C14H8Br2 (#4) by r2SCAN+rVV10 → a-axis hole effective mass 2.0 m_0, m_h* (∥ b) 20 m_0
CeN2TeZr (#11) by r2SCAN → m_h* (∥ b) 0.27 m_0, m*_h (17° off [101]) 1.2 m_0, m*_h (10° off [10−1]) 2.3 m_0
Hg3MoSe2F6 (P-1) by r2SCAN+U → valence-band hole effective mass at an angle of 12° to c 2.6 m_0, m*_h (27° off [1−10]) 5.0 m_0, hole eff. mass (24° from bc-plane normal) 9.9 m_0
Fe(N2H4)(PO4) (Pccn) by r2SCAN → m_h* (∥ b) 1.1 m_0, a-axis hole effective mass 1.6 m_0, effective hole mass along the crystallographic c axis 2.9 m_0
GaTe3Y (#40) by r2SCAN+rVV10 → a-axis hole effective mass 0.17 m_0, effective hole mass along the crystallographic c axis 0.88 m_0, m_h* (∥ b) 1.6 m_0
CaTeO3 (P21/c) by r2SCAN → hole eff. mass (18° from bc-plane normal) 4.3 m_0, m_h* (∥ b) 5.3 m_0, valence-band hole effective mass at an angle of 18° to c 6.9 m_0
K4Nd3Se8Tb (#166) by r2SCAN+rVV10 → hole effective mass in the ab plane 0.53 m_0, effective hole mass along the crystallographic c axis 2.7 m_0
ordered Mg0.5Cd0.5Te (#6) by r2SCAN+rVV10 → valence-band hole effective mass at an angle of 9° to c 0.33 m_0, m_h* (∥ b) 1.2 m_0, hole eff. mass (9° from bc-plane normal) 2.0 m_0